Calculated properties

Within r²SCAN, a nitrogen interstitial defect (N<sub>i</sub>) in alpha-quartz SiO<sub>2</sub> (P3<sub>2</sub>21, #154) (charge 0, C1 symmetry, atom: the defect's N, with 1 O and 2 Si as neighbours) is found to have an Einstein wavenumber ν̃_E in the stiffest direction with the remaining atoms held fixed of 986 1/cm, an Einstein-oscillator wavenumber ν̃_E for one atom vibrating along its second-stiffest axis in an otherwise rigid lattice of 935 1/cm and an Einstein wavenumber along the softest principal axis (all other atoms fixed) of 360 1/cm. Within PBEsol at r2SCAN's lattice, a nitrogen-for-oxygen substitution (NO) in alpha-Al<sub>2</sub>O<sub>3</sub> (charge 0, C2 symmetry, atom: the defect's N, with 4 Al as neighbours) is found to have an Einstein wavenumber ν̃_E in the stiffest direction with the remaining atoms held fixed of 690 1/cm. The boron-oxygen pair (BC–OC) in 4H-SiC (4H polytype, charge +1, Cs symmetry, atom: the defect's O, with 4 Si as neighbours) was studied in r²SCAN, where its Einstein wavenumber ν̃_E in the stiffest direction with the remaining atoms held fixed equals 442 1/cm, its Einstein-oscillator wavenumber ν̃_E for one atom vibrating along its second-stiffest axis in an otherwise rigid lattice equals 415 1/cm and its Einstein wavenumber along the softest principal axis (all other atoms fixed) equals 363 1/cm. Ge on Si's site next to interstitial Si in diamond cubic Si (Fd-3m) (charge +2, C2v symmetry, atom: the defect's Si, with 9 Si and 1 Ge as neighbours) was studied in PBEsol at r2SCAN's lattice, where its ω<sub>E</sub> (stiffest axis, all other atoms clamped, 64-site cell, 1 k-point) equals 244 1/cm. Within RPBE at r2SCAN's lattice, F on N's site in wurtzite GaN (P63mc) (charge +2, C3v symmetry, atom: the defect's F, with 4 Ga as neighbours) is found to have an ω<sub>E</sub> (stiffest axis, all other atoms clamped, 72-site cell, 1 k-point) of 247 1/cm. Within r²SCAN, C on O's site next to C on O's site in monoclinic HfO2 (P21/c) (charge 0, at a 4-fold site of O and a 3-fold site of O, C1 symmetry, atom: one of the defect's two C, with 1 C, 4 Hf and 1 O as neighbours) is found to have an Einstein wavenumber ν̃_E in the stiffest direction with the remaining atoms held fixed of 958 1/cm, an Einstein-oscillator wavenumber ν̃_E for one atom vibrating along its second-stiffest axis in an otherwise rigid lattice of 759 1/cm and an Einstein wavenumber along the softest principal axis (all other atoms fixed) of 486 1/cm. Within RPBE at r2SCAN's lattice, O on N's site in Si2N2O (Cmc21) (charge -1, C1 symmetry, atom: the defect's O, with 2 Si as neighbours) is found to have an Einstein wavenumber ν̃_E in the stiffest direction with the remaining atoms held fixed of 917 1/cm. Si on N's site in beta-Si3N4 (P63/m) (charge -1, C1 but nearly Cs symmetry, atom: the defect's Si, with 3 Si as neighbours) was studied in HSE06 at r2SCAN's lattice, where its Einstein wavenumber ν̃_E in the stiffest direction with the remaining atoms held fixed equals 549 1/cm.